Simulation summary

tin lead telluride (SnPb$_{3}$Te$_{4}$) (Pm-3m, no. 221)
functional: DFT (PBEsol)
bulk modulus B$_{0}$: 46 GPa

europium indium aluminum germanide (EuInAlGe$_{2}$) (P3m1, no. 156)
functional: DFT (r2SCAN)
bulk modulus B$_{0}$: 56 GPa

Sc-Pd-Hg compound Sc$_{4}$PdHg (P4/mmm, no. 123)
functional: DFT (PBEsol)
bulk modulus B$_{0}$: 79 GPa

KNaPH (P3m1, no. 156)
functional: HISS
bulk modulus B$_{0}$: 19 GPa

potassium lithium bismuth arsenide (K$_{2}$Li$_{4}$BiAs) (Pmm2, no. 25)
functional: PET-OMat-S (machine-learned potential)
bulk modulus B$_{0}$: 17 GPa

barium copper germanide (BaCuGe) (P6$_{3}$/mmc, no. 194)
functional: PET-MAD-S 1.6 (machine-learned potential)
bulk modulus B$_{0}$: 50 GPa

gallium tin telluride (Ga$_{2}$SnTe) (I-42d, no. 122)
functional: PET-OMat-S (machine-learned potential)
bulk modulus B$_{0}$: 35 GPa

KNaSb$_{2}$O$_{4}$ (C2, no. 5)
functional: MACE-MPA-0 (machine-learned potential)
bulk modulus B$_{0}$: 17 GPa

CuGe$_{2}$Te$_{3}$ (Imm2, no. 44)
functional: DFT (PBEsol)
bulk modulus B$_{0}$: 42 GPa

In5AlNP5 (Cm)
functional: PET-MAD-S 1.6 (machine-learned potential)
bulk modulus B$_{0}$: 74 GPa

erbium cobalt silicide (ErCoSi) (P4/nmm, no. 129)
functional: SevenNet-0 (machine-learned potential)
bulk modulus B$_{0}$: 70 GPa

Nb4CuGa (I422)
functional: MACE-MPA-0 (machine-learned potential)
bulk modulus B$_{0}$: 159 GPa

Pd-Cu-Au-In compound Pd$_{3}$Cu$_{2}$AuIn$_{6}$ (R-3, no. 148)
functional: MACE-MPA-0 (machine-learned potential)
bulk modulus B$_{0}$: 70 GPa

yttrium titanium oxide (YTiO) (P4/nmm, no. 129)
functional: rVV10
bulk modulus B$_{0}$: 129 GPa

calcium platinum silicide (Ca$_{2}$Pt$_{3}$Si) (R-3m, no. 166)
functional: hybrid DFT (HSE06)
bulk modulus B$_{0}$: 131 GPa

TlK<sub>2</sub>RbBr<sub>4</sub> (P2/m)
functional: DFT (PBEsol)
bulk modulus B$_{0}$: 16 GPa